Computed values

* interstitial-type Cu defect near the boundary of non-crystalline Al$_{2}$O$_{3}$ on non-crystalline InGaZnO$_{4}$, 1.2 Å from interface 1 in a-InGaZnO$_{4}$, bonded to 4 O for q = +3 and to 3 O for q = +1: DFT-HSE06 (remark: one site in one model; shallow levels aren't counted) stable charge state at the VBM of amorphous InGaZnO$_{4}$ 2 e, equilibrium charge state at E$_{F}$ = E$_{C}$ in a-InGaZnO$_{4}$ 1 e